First-principles data

A nickel-on-molybdenum substitution in D019 MoCo3 [#194] (1 in every 6 substituted) was studied in PET-OMat-S (machine-learned potential), where its substitution energy equals 1.10 eV. Within Stillinger-Weber (force field), tetragonal ordered HgS0.4Te0.6 [#119] is found to have an elastic constant C44 of 20.93 GPa, a Poisson's ratio (Hill average) of 0.352, a longitudinal speed of sound in a polycrystal of 2.984 km/s, a transverse speed of sound in a polycrystal of 1.426 km/s and an elastic Debye temperature of 153.7 K. Within HISS, BaPdTe [P-6m2] is found to have a calculated widest gap near the Fermi level of 0.771 eV and a calculated gap between filled and empty levels of 0.771 eV. Within r²SCAN+rVV10, Pb substituting for Y in orthorhombic LaYO3 [Pnma] (1 in 8) is found to have a substitution energy of 7.77 eV. cubic As3 N1 Zr4 [#221] was studied in PET-OMAD-S (machine-learned potential), where its energy of formation equals -1.01 eV/atom. Cu substituting for Au (next to 6 Al) in Sr2Au5Al5 [Pmmm] (1 in 10) was studied in WC (remark: doubtful: it includes the strain energy of another functional's geometry), where its substitution energy equals 0.84 eV. U2Ir2Sn [P4/mbm] was studied in DFT-r2SCAN, where its density of states within about 0.4 eV of the Fermi level equals 1.266 states/eV per atom, its spin polarisation near the Fermi level equals 50.18 % and its largest spin moment on one atom equals 1.767 μB. tetragonal ordered Cd0.5Hg0.5S (110) [#122] (8.3 Å thick) was studied in DFT-PBEsol, where its surface energy equals 0.32 J/m2. Within DFT-HSE06, Cs2AgPbCl6 [I4/mmm] is found to have a density of states within about 0.4 eV of the Fermi level of 0.123 states/eV per atom. A neutral W vacancy (site 2 of 2) in TiW2MoAl12 [Pmm2] (32-atom cell) was studied in r²SCAN+SOC, where its density of states within about 0.4 eV of the Fermi level equals 0.316 states/eV per atom. Within DFT-r2SCAN, an arsenic-on-phosphorus substitution (site 4 of 4) in orthorhombic Ga1 In2 P3 [#25] (1 in every 12 substituted) is found to have a substitution energy of 0.07 eV. monoclinic Bi2 Po2 Se1 [#12] was studied in rev-vdW-DF2, where its calculated band gap equals 0.00 eV. BaSrY2O5 [Cm] was studied in HSE06+BSE, where its binding energy of the lowest direct exciton equals 0.512 eV and its refractive index at 589 nm with excitons equals 2.065. orthorhombic Br1 Cs1 I2 (001) [#62] (4.8 Å thick) was studied in HSEsol, where its calculated smallest direct gap equals 3.190 eV. Within MACE-MPA-0 (machine-learned potential), a neutral missing rhodium atom in tetragonal Ca1 Ga1 Ge1 Rh2 [#107] (25-atom supercell, referenced to the pure elements) is found to have a defect formation energy of 1.67 eV. A neutral Cu interstitial in Ca4Cu3Zn [Pmm2] (32-atom cell, from the pure elements) was studied in DFT-r2SCAN, where its defect formation energy equals 0.74 eV. triclinic As1 N2 O2 Sb1 [#1] was studied in DD-RSH-CAM, where its calculated band gap equals 4.24 eV. orthorhombic Al8 Ir2 Ti1 [#71] was studied in DFT-HSE06, where its energy of formation equals -0.71 eV/atom. Within PET-MAD-S 1.6 (machine-learned potential), trigonal Ba1 Ca1 Sn2 Zn2 (11-20) [#164] (9.3 Å thick) is found to have a surface energy of 0.75 J/m2. tetragonal Au3 Ga5 La2 [#115] was studied in r²SCAN+D3(BJ), where its density of states within about 0.4 eV of the Fermi level equals 0.435 states/eV per atom. A sheet of Sn4GeS5Se5 was studied in DFT (LDA), where its calculated widest gap near the Fermi level equals 0.583 eV and its calculated gap between filled and empty levels equals 0.583 eV. The (110) surface of Y2ZnAl [P4/mmm] (5.0 Å film) was studied in DFT-r2SCAN, where its work function equals 3.36 eV. Within DFT-HSE06, triclinic Al1 P1 S1 Se3 [#1] is found to have a lattice constant a of 5.835 Å, a lattice constant b of 5.938 Å and a lattice constant c of 6.090 Å. Neutral iron on the gallium site in trigonal B1 Fe6 Ga2 [#157] (cell size N_atoms = 27) was studied in AM05, where its density of states within about 0.4 eV of the Fermi level equals 0.776 states/eV per atom, its spin polarisation near the Fermi level equals -37.34 %, its net spin moment of the cell equals 42.89 μB and its largest spin moment on one atom equals 2.533 μB.